First-principles data

[HISS] zircon (ZrSiO4), H interstitial (H_i), μ_tot(q = +1) = 0 μB, μ_tot(q = 0) = 1 μB (remark: one charge is never the lowest (negative U)): configuration coordinate displacement ΔQ for the +1/0 transition = 1.41 amu^½ Å, largest atom displacement on changing charge state, +1/0 = 0.10 Å
[HSE06] near-interface H interstitial in Si3N4/Si(111), 2.4 Å from interface 1 into the Si, q = +1: bonded to 1 Si, q = -1: bonded to 1 Si (remark: one site in one model; one charge is only metastable; this method missed its lab check; includes rebonding): configuration coordinate displacement ΔQ for the +1/-1 transition = 7.6 amu^½ Å